Compound, System, Theory, Remark, Result
"SnSSe/ZrSe₂ van der Waals bilayer in AbC CbA stacking, upper SnSSe layer with S facing ZrSe₂, Se facing vacuum and Sn in between", "site order bottom to top, uppercase = anion, coherently strained layers", optB86b-vdW, "not checked against measurements; rough, as the gap is nearly or fully closed", "Δφ (electrostatic potential in vacuum, above minus below) 354.3 mV"
bilayer of GaSe-type Ga2SSe (S-Ga-Ga-Se from the bottom) on PtSe2 in AbC BaaB stacking, "site order bottom to top, uppercase = anion, coherently strained layers", rev-vdW-DF2, not checked against measurements, "Δφ (electrostatic potential in vacuum, above minus below) 312.9 mV; rigid-layer shear mode frequency 15.5 1/cm; LB mode frequency (rigid-layer approximation) 25.9 1/cm"